Simulation summary

* BaGa3Ge (I4mm): r2SCAN unscreened plasma energy of free electrons 4.66 eV, least unscreened plasma energy over polarisations 1.88 eV, lowest plasmon 12.39 eV, sunlight absorbed by an opaque piece 38 %, daylight through a 10 nm film 16 %, width of hyperbolic range 0.00 eV
* La2CoInSn (P4/mmm): r2SCAN plasma frequency 3.39 eV, rms Fermi velocity 4.37 ×10⁵ m/s, resistivity times mean free path 20.2 ×10⁻¹⁶ Ω m², lowest plasma frequency 2.53 eV, highest plasma frequency 3.75 eV, resistivity times mean free path along best axis 17.2 ×10⁻¹⁶ Ω m²
* NASICON-type Na4Zr2Ge3O12: r2SCAN shifted to the HSE06 gap refractive index at long wavelengths 1.72, electronic permittivity 2.97, refractive index at 589 nm 1.75, birefringence at long wavelengths 0.027, birefringence at 589 nm 0.030, Abbe number 43
* antiperovskite Nd3SnN (Pm-3m): r2SCAN+rVV10 colour CIELAB (L*) 72, colour CIELAB (a*) 3, colour CIELAB (b*) -1, colour CIELAB (C*) 3